{"formula": "free-standing (010) slab of polar orthorhombic (Pca21) ZrO2 with 6 cation layers", "case": "polar axis c, at +1.5% biaxial strain, bare", "xc": "one-shot HSE06 on r²SCAN+rVV10 orbitals and geometries", "remark": "not checked against measurements; it may have no barrier to the lower form; only metastable; the k-mesh can miss a band edge", "ionisation energy (mean of both faces) [eV]": 8.13, "electron affinity (mean of both faces) [eV]": 2.98, "computed band gap (counting any surface states) [eV]": 5.16}
{"formula": "isolated slab with 6 metal-atom layers built from bulk P21/c HfO2 in the (010) orientation", "case": "with 4 H2O taken up on each face per 26 Å² cell", "xc": "r²SCAN+rVV10", "remark": "not checked against measurements; some molecules are loosely bound and turn easily; sensitive to the arrangement of H; the k-mesh can miss a band edge", "ionisation energy (mean of both faces) [eV]": 5.69, "electron affinity (mean of both faces) [eV]": 0.99, "computed band gap (counting any surface states) [eV]": 4.70}